Calculated properties

A thin (010)-oriented layer of CuAu5 (about 8 Å thick ({11-20} on the underlying hexagonal axes)) was studied in HISS, where its work function Φ equals 4.9 eV.
Within HSE06, the (110) surface of AgCu7 in P4/mmm (5.5 Å film) is found to have a work function Φ of 4.3 eV.